First-principles data

| Compound | Case | Method | Remark | E_seg relative to a substitutional site in bulk MoSi2 (negative if bound) [eV] |
|---|---|---|---|---|
| As substituting for Si at the coincidence interface of tetragonal MoSi2(110) with TiN(001) | substituting on the most open Si site, one solute atom per 1.06 nm², matched at 6:12 surface cells, rotated by 1.7°, TiN strained by 2.7% and -3.8% | DFT-r2SCAN | not checked against measurements; an idealized interface, with no sites tried inside the TiN | -0.69 |
| arsenic on Si sites in the tetragonal MoSi2(110) / Ta-terminated WC-type TaN(0001) coincidence interface | substituting on the most open Si site, one solute atom per 0.71 nm², matched at 4:9 surface cells, rotated by 0.1°, TaN strained by 2.8% and 2.5% | DFT-r2SCAN | not checked against measurements; an idealized interface, with no sites tried inside the TaN | 0.03 |
| Cu_Si substitution at the coincidence-site-lattice interface between tetragonal MoSi2(110) and β-Si3N4(0001) | substituting for Si 3.4 Å from the interface plane, one solute atom per 0.53 nm², matched at 3:1 surface cells, rotated by 29.9°, Si3N4 strained by 3.1% and 2.8% | DFT-r2SCAN | not checked against measurements; an idealized interface, with no sites tried inside the Si3N4 | 0.85 |